First-principles data

Crystal & System & Method & Remark & Bader atomic charge of the Cu atom taking part in the reaction, at the transition state [e] & Bader atomic charge of the S atom taking part in the reaction, at the transition state [e] & Bader atomic charge of the Al atom taking part in the reaction, at the transition state [e] & Bader atomic charge of the C atom taking part in the reaction, at the transition state [e] \\
\hline
Cu (111), bare & reaction [C4H9S]* + AlMe2(OiPr) → Me* + [C4H9S]AlMe(OiPr) (AlMe2(OiPr) = isopropoxodimethylaluminium) at a full inhibitor layer of butanethiol (bound by BuSH → C4H9S* + ½ H2; 6.1 per nm²), less one molecule per cell,, 1.48 nm² cell & r2SCAN+rVV10 & an unconfirmed saddle & 0.14 & -0.80 & 2.38 & -0.41 \\